First-principles data

Si dangling bond (backed by two Si and one Ge) with added Cl near the interface of HfO2/SiO2 on Si0.75Ge0.25(001) strained to Si, 0.5 Å deep in Si0.75Ge0.25, from interface 1 at its top (001) face bordering SiO2 / DFT-HSE06 (remark: one site in one model; shallow levels aren't counted; a lower structure may be missing) / stable charge across the gap of Si0.75Ge0.25 0.00 e